Calculated properties

compound	symmetry	theory	result
La₂CoCuAu	Cmcm, no. 63	DFT-r2SCAN	maximum cobalt nuclear quadrupole resonance (NQR) frequency 2.40 MHz
TaNb2Ir3	P4/mmm	DFT-r2SCAN	maximum niobium nuclear quadrupole resonance (NQR) frequency 1.00 MHz
BaCaPdAu	R3m, no. 160	DFT-r2SCAN	maximum gold nuclear quadrupole resonance (NQR) frequency 41.3 MHz
CaLa₂Pt₉	R3̄m, no. 166	DFT-r2SCAN	maximum lanthanum nuclear quadrupole resonance (NQR) frequency 1.79 MHz
HgMnIO₆	C2, no. 5	DFT-r2SCAN	maximum manganese nuclear quadrupole resonance (NQR) frequency 11.9 MHz
Mg₃Ni₂Ir₃B	P6̄2m, no. 189	DFT-r2SCAN	maximum boron nuclear quadrupole resonance (NQR) frequency 0.099 MHz
Sr₂MnCrO₆	Fm3̄m, no. 225	r²SCAN+U	maximum oxygen nuclear quadrupole resonance (NQR) frequency 1.74 MHz
Ti₄HgGaN₂	P6̄m2, no. 187	DFT-r2SCAN	maximum nitrogen nuclear quadrupole resonance (NQR) frequency 0.016 MHz
Li2TiTaIr2Ga2	P-4m2	DFT-r2SCAN	maximum iridium nuclear quadrupole resonance (NQR) frequency 41.1 MHz
NaPd₂PtSi₂	Imm2, no. 44	DFT-r2SCAN	maximum palladium nuclear quadrupole resonance (NQR) frequency 13.6 MHz; electric field gradient Vzz at Pt 9.68 ×10²¹ V/m²; EFG asymmetry parameter η at the Pt site 0.33
La2Ir4ZnAs3	P-4m2	DFT-r2SCAN	maximum zinc nuclear quadrupole resonance (NQR) frequency 0.119 MHz